Computed values

## Ti4S2Se3Te3 (space group P3m1)
r2SCAN results
density of states within about 0.4 eV of the Fermi level: 0.488 states/eV per atom

## body-centered cubic niobium metal
PBE results
remark: doubtful
density of states within about 0.4 eV of the Fermi level: 1.343 states/eV per atom

## Zn2La (space group Fd-3m), point defect Al_Zn, 25% Al
BLYP results
density of states within about 0.4 eV of the Fermi level: 0.718 states/eV per atom

## C15 ZrMo2 (space group Fd-3m)
LAK results
density of states within about 0.4 eV of the Fermi level: 0.551 states/eV per atom

## TiWC2 (space group R-3m)
LDA (VWN) results
density of states within about 0.4 eV of the Fermi level: 0.330 states/eV per atom

## MgAg2Al (space group Fm-3m), point defect Pd_Ag, 1 in 16
PBEsol results
density of states within about 0.4 eV of the Fermi level: 0.236 states/eV per atom

## VW2Si4Ge2 (space group Cm)
PBE results
density of states within about 0.4 eV of the Fermi level: 0.299 states/eV per atom
energy of mixing from VW2Si6 and VW2Ge6 in the C2/m structure: 35.99 meV/atom

## TiMoSe4 (space group P-6m2), neutral Ti vacancy, 24-atom cell
GFN1-xTB (tight binding) results
remark: doubtful: it relaxed to a cell whose proportions differ from the given one's by over 8%
density of states within about 0.4 eV of the Fermi level: 0.486 states/eV per atom